First-principles data

monoclinic HfO<sub>2</sub> (P2<sub>1</sub>/c, #14) (baddeleyite, a < b < c, β = 100°, uniaxial strain perpendicular to (001), transverse lattice vectors fixed) was studied in DFT (PBEsol) (remark: not checked against measurements), where its σ<sub>ideal</sub> (uniaxial strain, first true-stress peak) equals 19.3 GPa and its nominal tensile strain at the stress maximum equals 8.2 %.

Within DFT (r2SCAN), NiAl (Pm-3m) (in uniaxial strain normal to (111), lateral lattice held) (remark: not checked against measurements; in r2SCAN an instability sets in before the peak) is found to have a σ<sub>ideal</sub> (uniaxial strain, first true-stress peak) of 29.8 GPa, a nominal tensile strain at the stress maximum of 27 % and a ratio of theoretical strength to longitudinal modulus of 0.084.